{"compound": "Li3SrNb4O12", "space_group": "Im-3", "system": "neutral Sr-on-Li antisite, 40-atom cell, from the pure elements", "method": "SevenNet-0 (machine-learned potential)", "E_f [eV]": -0.6}
{"compound": "V3Fe", "space_group": "Pm-3n, no. 223", "system": "zinc on the iron site, sublattice concentration 1/8", "method": "DFT (r2SCAN)", "substitution energy [eV]": 0.0}
{"compound": "FeCo6Ni2", "system": "(001) film, about 10 Å thick (on the ordered crystal's own axes), with Mn for the outermost Co", "method": "DFT (LDA)", "net spin moment [Bohr magnetons per atom]": 1.8}
{"compound": "Y2Ir3Si5", "space_group": "C2/c, no. 15", "system": "zinc on the silicon site (site 3 of 3), sublattice concentration 1/20", "method": "hybrid DFT (HSE06)", "substitution energy [eV]": 0.9}
{"compound": "In2Ga3P4As", "space_group": "Imm2, no. 44", "method": "HISS", "calculated minimum direct band gap [eV]": 2.163}
{"compound": "CaMg2S3", "space_group": "Immm, no. 71", "method": "hybrid DFT (HSE06)", "calculated largest gap near EF [eV]": 4.144, "calculated gap between the highest occupied and lowest unoccupied levels [eV]": 4.144}
{"compound": "MoP2", "space_group": "Cmc21, no. 36", "method": "hybrid DFT (HSE06)", "electronic DOS in a window of about ±0.4 eV centered on the Fermi energy [states/eV per atom]": 0.125}
{"compound": "BaIrPtGa2", "space_group": "P4/nmm, no. 129", "system": "neutral gallium monovacancy (5-fold site), cell size N_atoms = 30", "method": "DFT-PBEsol", "electronic DOS in a window of about ±0.4 eV centered on the Fermi energy [states/eV per atom]": 0.538}
{"compound": "Ti2RuNi2Al5", "space_group": "P4/mmm, no. 123", "method": "DFT (r2SCAN)", "ΔHf [eV per atom]": -0.6}
{"compound": "HfTe3", "space_group": "P21/m, no. 11", "system": "sodium on the hafnium site, sublattice concentration 1/8", "method": "MACE-MPA-0 (machine-learned potential)", "remark": "doubtful: it includes the strain energy of another functional's geometry", "substitution energy [eV]": 2.1}
{"compound": "1T-TiTe2", "space_group": "P-3m1, no. 164", "system": "scandium on the titanium site, sublattice concentration 1/9", "method": "HISS", "electronic DOS in a window of about ±0.4 eV centered on the Fermi energy [states/eV per atom]": 0.148}
{"compound": "CoPtGe4(11-20) surface", "space_group": "R-3m, no. 166", "system": "6.1 Å thick film", "method": "r2SCAN+rVV10", "E_vac − EF [eV]": 4.8}
{"compound": "Mg2FeTaO6", "space_group": "R3, no. 146", "method": "r2SCAN+rVV10", "remark": "not the ground state", "max. atomic spin moment ms [Bohr magnetons]": 3.995}
{"compound": "Ti2Ag", "space_group": "I4/mmm", "system": "Pd substituting for Ag, 1 in 9", "method": "hybrid DFT (HSE06)", "electronic DOS in a window of about ±0.4 eV centered on the Fermi energy [states/eV per atom]": 0.412}
{"compound": "Pd3Ni3GeSi2", "space_group": "P-62m, no. 189", "method": "DFT-PBEsol", "volume per atom [Å3/atom]": 13}
{"compound": "Pt2CoPdNi4Si4", "space_group": "I4mm, no. 107", "method": "vdW-DF-C09", "volume per atom [Å3/atom]": 12}